Computed values

When the beta-Sn [11̄0](552) STGB is calculated with RPBE (remark: not checked against measurements; the work of separation may be too high; may depend on the cell's size; the boundary is a wide layer), the work of separation, W_sep is 0.50 J/m^2.
When the gas-phase fragmentation of the loose ion–neutral complex CH₃CCl₃⁻ to Cl⁻ + CH₃CCl₂ (parent molecule: 1,1,1-trichloroethane) is calculated with ωB97M-V//ωB97X-D3(BJ) (remark: not checked against measurements), the energy change on dissociation at 0 K is 0.41 eV.
We ran DFT-HSE06 on polar Pca2₁ ZrO₂ with cation-site fractions of 3.12% Zn and 3.12% W (stress-free, one quasi-random Zr30ZnWO64 cell) and found that its mean static relative permittivity at constant strain is 26.4, its long-axis (a) static dielectric constant, strain-clamped is 21.7, its low-frequency dielectric constant along [010], clamped cell is 28.4 and its static k value along the polar c axis at fixed strain is 29.2.
When gaseous SiF3(OAc) (name: (acetato)trifluorosilane) is calculated with ωB97M-V//ωB97X-D3(BJ), the RMS orbital radius of the additional electron in the relaxed negative ion is 1.6 Å.
We ran ωB97M-V/SMD//B3LYP-D4 on the second intermediate in the aqueous cleavage of the Si-H bond of Si(GeH3)(SiH3)(OH)-H (a cluster model of SiGe) by F⁻ (3 further explicit waters, etchant at 1 mol/L, associative path; at this point: with the bond broken and a new group on the center) and found that its IAO-derived charge of the silicon center is 1.18 e, its IAO-derived partial atomic charge on the H being displaced is -0.52 e and its Wiberg bond order of the new Si–F bond is 0.58.
When an ordered monolayer of the thiol C6H6S (R-SH → RS* + H*, R = phenyl, H* on a surface anion) on clean anatase TiO₂(101) surface (5.17 molecules per nm², 2 per cell) is calculated with BEEF-vdW on rev-vdW-DF2 geometries (remark: this kind of calculation missed its lab check; such changes were mostly too negative), the WF shift vs. uncoated substrate (flat-band vacuum-level step) is -0.92 eV.
We ran r2SCAN on r2SCAN+rVV10 geometries on a Cl atom (bonded to Al, and to Al of the surface) of intact adsorbed AlMe2Cl on bare amorphous Al2O3 (coverage 0.90 per nm²) (remark: one small patch, and a learned potential made the glass; at best metastable, as a reacted form is lower) and found that its ground-state QTAIM charge of Cl is -0.84 e, its net Bader charge of the core-ionized chlorine atom, core-hole charge included is -0.02 e and its Bader electron gain ΔN of the adsorbate in response to core ionization (overestimates the transferred charge) is 0.12.
When cyclo[CCCH₂CCHCHCHCH](ad) → CH₂CCHCHCHCHCC(ad) on PtSi(011) (Si-terminated, axes b < a < c) is calculated with RPBE//rev-vdW-DF2, the forward barrier E_a,fwd, referenced to the adsorbed reactant is 0.04 eV.